[DFT-PBEsol] WS2, neutral S vacancy in a sheet, 36-atom cell: E_vac − E_CBM = 4.37 eV
[LDA (VWN)] hexagonal La2O3 (0001), 12.1 Å thick (remark: doubtful: it includes the strain energy of another functional's geometry): surface formation energy = 0.95 J m⁻²
[DFT-PBE] N2 Sc1 Ti1 (Pmmn, #59), substitutional Zr impurity at the Ti site, on 1 of 8 sublattice sites: DOS within ~0.4 eV of EF = 0.295 states/eV per atom
[DFT-PBE] alpha-quartz-type BeF2, substitutional S impurity at the F site, on 1 of 18 sublattice sites: net spin magnetic moment per cell = 1 μ_B, maximum spin magnetic moment on a single atom = 0.456 μ_B